Calculated properties

formula	space group	case	theory	remark	result
Lu$_{2}$O$_{3}$(0001) surface	R$\bar{3}$c, #167	9.8 Å film	HSE06 hybrid DFT	-	nearest-neighbor distance averaged over all atoms 2.121 angstrom; film thickness t from the outermost nuclear positions 8.560 angstrom; shortest interatomic distance 2.018 angstrom
Co$_{3}$Si(010) surface	Cmcm, #63	7.3 Å film	PBEsol+DMFT	-	max. long-lived d moment (PM state) 1.679 μB; largest instantaneous d-electron local moment 1.877 μB
AlNbCN	P3m1, #156	-	r²SCAN+rVV10	-	density of states within about 0.4 eV of the Fermi energy 0.157 states/eV per atom
wurtzite MgTe	P6$_{3}$mc, #186	point defect Ir$_{Mg}$, 4.17% Ir	DFT-LDA	-	cell spin magnetic moment 3 μB; maximum local spin moment 1.704 μB
Ga$_{2}$Al$_{4}$N$_{3}$As$_{3}$	P3m1, #156	point defect Hg$_{Al}$ (next to 4 As), 1 in 12	r²SCAN+SOC	-	density of states within about 0.4 eV of the Fermi energy 0.110 states/eV per atom
Ca2PtAu	P4/mmm	-	r2SCAN meta-GGA	-	calculated band gap 0.00 eV
La$_{2}$PTe	R3m, #160	neutral point defect V$_{P}$, 28-atom cell	HSE06 hybrid DFT	-	density of states within about 0.4 eV of the Fermi energy 0.468 states/eV per atom
Fe$_{2}$CoNi$_{4}$	R3m, #160	-	DFT (PBEsol)	-	formation energy 0.01 eV/atom
Ta$_{2}$Nb$_{2}$V$_{3}$C$_{7}$	R$\bar{3}$m, #166	point defect Pb$_{V}$ (site 2 of 2), 16.7% Pb	r2SCAN meta-GGA	-	density of states within about 0.4 eV of the Fermi energy 0.411 states/eV per atom
Zr$_{3}$Pt$_{2}$NiGe$_{3}$	Imm2, #44	-	MACE-MPA-0 (machine-learned potential)	-	shear modulus (VRH average) 60.58 GPa; VRH-averaged elastic modulus E 161.8 GPa; maximum zone-centre vibrational frequency of the computational cell 222.5 cm^-1; Poisson's ratio (Voigt–Reuss–Hill average) 0.335; speed of sound (longitudinal, polycrystalline) 5.167 km s⁻¹; speed of sound (shear waves, polycrystal) 2.573 km s⁻¹
Sr3IrO6	C2/m	-	HSE06 hybrid DFT	-	net magnetization 0.30 μB per atom
zircon-type LuVO$_{4}$(100) surface	I4$_{1}$/amd, #141	10.5 Å film	DFT (PBEsol)	-	E$_{vac}$ − E$_{VBM}$ 7.39 eV
WB	C2/c, #15	point defect Br$_{B}$, 1 in 14	N12	-	density of states within about 0.4 eV of the Fermi energy 0.395 states/eV per atom
Mg$_{2}$LaTaN$_{4}$	Pmn2$_{1}$, #31	-	DFT (PBEsol)	-	calculated largest E$_{g}$ near the Fermi energy 2.258 eV; calculated HOMO-LUMO gap 2.258 eV
SrO$_{4}$Cl$_{2}$	Ccce, #68	ultrathin sheet, 1 layer	HSEsol	-	electron affinity 0.99 eV
NbMoSn$_{2}$S$_{8}$	Pmm2, #25	neutral point defect Nb$_{Sn}$ (site 2 of 2), 24-atom cell, from the pure elements	rVV10	-	ΔE$_{f}$ -2.20 eV
Zr$_{6}$AuAg	I4/mmm, #139	neutral point defect V$_{Zr}$ (next to 12 Zr), 32-atom cell, from the pure elements	r2SCAN meta-GGA	-	ΔE$_{f}$ 3.41 eV
TaNb$_{2}$Co$_{9}$	R$\bar{3}$m, #166	-	DFT (PBEsol)	-	a-axis lattice constant 5.092 angstrom; c-axis lattice parameter 18.50 angstrom; mass per unit volume 10.76 g/cm^3; nearest-neighbor distance averaged over all atoms 2.459 angstrom; shortest interatomic distance 2.403 angstrom
Ni$_{6}$SiS$_{2}$(100) surface	I4mm, #107	6.9 Å film	HISS	-	calculated band gap 0.00 eV
CsBiN(110) surface	C2/m, #12	9.2 Å film	HSE06 hybrid DFT	doubtful: it includes the strain energy of another functional's geometry	specific surface energy 0.16 J m-2
Pt$_{5}$Cu$_{2}$Ga(100) surface	Pbam, #55	13.4 Å film	r²SCAN+SOC	-	density of states within about 0.2 eV of the Fermi energy 0.660 states/eV per atom
Ge4S2SeTe	R3m	neutral Se-on-Te antisite, 32-atom cell, from the pure elements	SCAN+rVV10	doubtful: it includes the strain energy of another functional's geometry	ΔE$_{f}$ -0.36 eV
TiTa$_{2}$Nb$_{2}$C$_{4}$	Cm, #8	-	r2SCAN meta-GGA	-	mass per unit volume 9.754 g/cm^3; nearest-neighbor distance averaged over all atoms 2.096 angstrom; a-axis lattice constant 9.904 angstrom; unit-cell edge length b 4.468 angstrom; c-axis lattice parameter 7.003 angstrom; β angle of the conventional unit cell 135.0 °
FePt$_{2}$Ni	P4mm, #99	point defect Al$_{Fe}$, 1 in 8	DFT (PBEsol)	-	density of states within about 0.4 eV of the Fermi energy 1.116 states/eV per atom; spin polarization near the Fermi level -25.43 %; cell spin magnetic moment 27.07 μB; maximum local spin moment 2.844 μB